Calculated properties

compound	system	functional	remark	result
bare Cu(111)	reaction [C6H13S]* + Ru(tmm)(CO)3 → [C6H13S]Ru(tmm)(CO)2* + CO (Ru(tmm)(CO)3 = tricarbonyl(trimethylenemethane)ruthenium) at a full inhibitor layer of hexanethiol (bound by HexSH → C6H13S* + ½ H2; 6.1 per nm²), less one molecule per cell,, 1.48 nm² cell, gas at 10 Pa	transition-state theory on r2SCAN+rVV10	not checked against measurements; a structure isn't fully relaxed; from a constrained structure, not a true saddle; with estimated vibrations	log10 of the forward prefactor in s⁻¹ at 250 °C, with the adsorbed state as the initial state 12.6; log10 of the forward rate constant from the adsorbed state (s⁻¹) at 250 °C -19.1; log10 of the reaction probability per surface collision at 250 °C -32.3
bare ruthenium(0001)	reaction [C6H6N]* + Hf(MeCp)2Me2 → Me* + [C6H6N]Hf(MeCp)2Me* (Hf(MeCp)2Me2 = dimethylbis(methylcyclopentadienyl)hafnium) at a full inhibitor layer of aniline (bound by aniline → C6H6N* + ½ H2; 1.9 per nm²), 10 Pa gas pressure, 1.57 nm² cell	transition-state theory on r2SCAN+rVV10	not checked against measurements; an unconfirmed saddle; with estimated vibrations	log10 of the forward prefactor in s⁻¹ at 250 °C, with the adsorbed state as the initial state 11.8; log10 of the forward rate constant from the adsorbed state (s⁻¹) at 250 °C 10.3
bare (100) face of TiN	reaction [C5H4N]* + MoO2Cl2 → Cl* + [C5H4N]MoO2Cl* at a full inhibitor layer of pyridine (bound by pyridine → C5H4N* + ½ H2; 4.5 per nm²), 10 Pa gas pressure, 1.78 nm² cell	transition-state theory on r2SCAN+rVV10	not checked against measurements; from a constrained structure, not a true saddle; the adsorbed precursor is ionized, so this holds only at about one per cell; the top may be a constrained point on the way into the layer; with estimated vibrations	log10 of the forward prefactor in s⁻¹ at 400 °C, with the adsorbed state as the initial state 10.5; log10 of the forward rate constant from the adsorbed state (s⁻¹) at 400 °C -4.8
bare tungsten(110)	reaction MoCl5 → MoCl4* + Cl* at a full inhibitor layer of phenylphosphonic acid (bound by PhPO3H2 → PC6H6O3* + ½ H2; 2.0 per nm²), 10 Pa gas pressure, 1.48 nm² cell	transition-state theory on r2SCAN+rVV10	not checked against measurements; from a constrained structure, not a true saddle; the adsorbed precursor is ionized, so this holds only at about one per cell; with estimated vibrations	log10 of the forward prefactor in s⁻¹ at 400 °C, with the adsorbed state as the initial state 11.4; log10 of the forward rate constant from the adsorbed state (s⁻¹) at 400 °C -7.2
amorphous HfO2 with 6.7 OH per nm²	reaction [CHO2]* + Hf(NMe2)4 → NMe2* + [CHO2]Hf(NMe2)3* (Hf(NMe2)4 = tetrakis(dimethylamido)hafnium) at a full inhibitor layer of HCOOH (bound by HCOOH + OH* → CHO2* + H2O; 6.7 per nm²), less one molecule per cell,, 1.19 nm² cell, gas at 10 Pa	transition-state theory on r2SCAN+rVV10	not checked against measurements; from a constrained structure, not a true saddle; one patch of a glass that a learned potential made; with estimated vibrations	log10 of the forward prefactor in s⁻¹ at 250 °C, with the adsorbed state as the initial state 13.1; log10 of the forward rate constant from the adsorbed state (s⁻¹) at 250 °C 13.0